Simulation summary

the reaction RhO(CH2CHCH2)* → RhO* + CH2CHCH2* on Rh(211) was studied in rev-vdW-DF2 (remark: this method missed its lab check), where its activation barrier from the adsorbed reactant equals 0.17 eV.
Rh adatom on free-standing single-layer 1H-MoS₂ under 2% biaxial tensile strain, with one S vacancy in the top face and one in the bottom face as close as possible (where the atom settles on the sheet) was studied in r2SCAN+rVV10 (remark: this method missed its lab check), where its distance from the sheet's mid-plane equals 1.80 Å.
Within ωB97M-V//ωB97X-D3(BJ), the gas-phase dissociation Si(OEt)2⁺ → Si(OEt) + OEt⁺ (rearranged) (remark: not checked against measurements) is found to have a dissociation energy at 0 K of 2.67 eV.
N on O's site next to a vacancy of O in HfSiO4 (space group I41/amd) (charge +1, atom: Hf with 6 O at 2.03 to 2.27 Å and 1 N at 2.15 Å, 2.2 Å from the defect) was studied in HSE06 ΔSCF on r2SCAN geometries (remark: such values missed their lab check, which had only other elements; the frozen core may make Hf's shifts 10 to 20% too large), where its core-level Hf 4f binding-energy shift (relative to the perfect crystal) equals -0.01 eV.
Ti adatom (on S face) on free-standing Janus 2H-MoSSe monolayer was studied in rev-vdW-DF2 (remark: not checked against measurements), where its formation energy when neutral (from hcp Ti) equals 1.70 eV.
Within harmonic transition-state theory on RPBE//rev-vdW-DF2, the reaction Mo(N(CH3)2)2N* → Mo(N(CH3)2)N* + N(CH3)2* on Mo/N-terminated β-Mo2N(001) is found to have a log10 of the forward rate constant in s⁻¹ (200 °C) of -4.3, a log10 of the forward rate constant in s⁻¹ (300 °C) of -1.2, a log10 of the forward rate constant in s⁻¹ (400 °C) of 1.0 and a log10 of the backward rate constant in s⁻¹ (300 °C, per site at unit coverages) of 3.2.
Within r2SCAN+rVV10, oxygen-doped wurtzite Al₀.₆₇Sc₀.₃₃N (12.5% of the anion sites) with 4.17% compensating cation vacancies (fully relaxed, one Al₃₀Sc₁₆N₄₂O₆ SQS, uniform switching through the layered hexagonal (P6_3/mmc) structure) (remark: this method missed its lab check; real films switch at far lower fields) is found to have an intrinsic coercive field from the path's steepest slope (forward) of 13.4 MV/cm and an intrinsic coercive field from the path's steepest slope (backward) of 12.8 MV/cm.
Within GGA-PBEsol, the band of the antisymmetric C-H stretch of CH3 bonded to N (the highest in wavenumber of 3 such; one mode per cell) at the reacting site after the step O-H* + Mo(NtBu)2(NMe2)2 → O-Mo(NtBu)2(NMe2)* + HNMe2 on α-cristobalite SiO₂(101) with a single-silanol density of 4.9 nm⁻² (in-plane cell area of 1.6 nm²) (remark: not checked against measurements; the product may have lower forms) is found to have an infrared intensity (per cell, field normal to the surface) of 0.5 km/mol.
The reaction HfCp(NMe2)3 → C11H22HfN3* + H* (by C-H scission; HfCp(NMe2)3 = (cyclopentadienyl)tris(dimethylamido)hafnium) at a full inhibitor layer of (dimethylamino)trimethylsilane (bound by SiMe3(NMe2) → SiC5H14N* + ½ H2; 2.0 per nm²), less one molecule per cell, on clean W(110) (A = 1.48 nm² per cell) was studied in rev-vdW-DF2//r2SCAN+rVV10 (remark: not checked against measurements; an unconfirmed saddle), where its transition-state energy (relative to the separated reactants) equals -0.96 eV, its activation barrier (from the adsorbed state) equals 0.90 eV and its shift of the transition-state energy by the inhibitor (inhibited less uninhibited surface, each at its best site) equals 1.71 eV.
CH₃NH₂/Ir(111) was studied in detailed balance with unit sticking on r2SCAN+rVV10//rev-vdW-DF2 (remark: the same calculation in rev-vdW-DF2 missed its lab check on binding energies), where its log10 of the desorption rate constant in s⁻¹ (200 °C) equals -0.5, its log10 of the desorption rate constant in s⁻¹ (300 °C) equals 2.5 and its log10 of the desorption rate constant in s⁻¹ (400 °C) equals 4.6.
Within rev-vdW-DF2, the reaction Ta(N(CH3)2)(NH2)* → Ta(N(CH3)2)* + NH2* on N-terminated ε-TaN(10-11) (remark: this method puts whole depositions too far uphill) is found to have a reaction energy (each species adsorbed separately) of -0.02 eV.
Within HSE06 on r2SCAN geometries, an O atom (bonded to 3 In at 2.08 to 2.10 Å) in glassy In₂O₃ (quenched structure 1, no defects) (remark: such values missed their lab check; a learned potential made the glass) is found to have a quadrupole coupling C_Q of ¹⁷O of -2.49 MHz.
Within a collision-limit estimate on CCSD(T)//PBE0-D3(BJ), the gas-phase reaction InMe2(CF3) → InMe2 + CF3 (remark: not checked against measurements) is found to have a log10 of an upper bound on the high-pressure rate constant in s⁻¹ (200 °C) of -12.2, a log10 of an upper bound on the high-pressure rate constant in s⁻¹ (300 °C) of -7.0 and a log10 of an upper bound on the high-pressure rate constant in s⁻¹ (400 °C) of -3.3.
An O atom (neighbours Ga at 1.89 Å (which has 4 O), Zn at 1.90 Å (4 O), In at 2.17 Å (4 O), In at 2.36 Å (6 O); 2.44 Å from the defect) at interstitial H (charge -1; as H on metal; nearest metals Zn at 1.9 Å, In at 2.0 Å, In at 2.2 Å, Zn at 3.2 Å and Ga at 3.3 Å) in amorphous multicomponent oxide with In, Ga and Zn cations in a mole ratio of 5:1:6 was studied in r²SCAN (remark: such values missed their lab check; a learned potential made the glass; usually not the lowest form at this charge), where its quadrupole coupling C_Q of ¹⁷O equals 3.08 MHz and its field-gradient asymmetry η equals 0.19.
CH₃C(CH)OH/Ru(101̄1) was studied in rev-vdW-DF2, where its shortest bond from adsorbate C to surface Ru equals 2.05 Å, its shortest bond from adsorbate O to surface Ru equals 2.23 Å, its longest C-H bond length within the adsorbate equals 1.13 Å, its longest C-C bond length within the adsorbate equals 1.50 Å, its C-O bond length within the adsorbate equals 1.46 Å and its O-H bond length within the adsorbate equals 0.99 Å.
Within PBEsol ΔSCF on r2SCAN+rVV10 geometries, a P atom (bonded to 3 Cl, and to Ni of the surface) of intact adsorbed PCl3 on NiAl(110) (clean surface) (θ = 1.08 nm⁻²) (remark: not checked against measurements; at best metastable, as a reacted form is lower) is found to have a core-level P 2p3/2 binding-energy shift (relative to P bonded to 3 Cl in gaseous PCl3, after adding the adsorbate-free surface's work function) of -2.87 eV.